Simulation summary

crystal & space group & theory & net moment [μB/atom] \\
\hline
LaMnAl4 & Cmcm & DFT-r2SCAN & 0.00 \\
Li₂MnV(P₂O₇)₂ & No. 1 & r²SCAN+U & 0.27 \\
CuZrTiO5 & P212121 & DFT-r2SCAN & 0.00 \\
Ce₃AlC & No. 221 & DFT-r2SCAN & 0.49 \\